DFT results

Y3Cu2Ga9 (C2/m), Cd substituting for Ga (6-fold site), 1 in 18 by r2SCAN => density of states within about 0.4 eV of the Fermi energy 0.301 states/eV per atom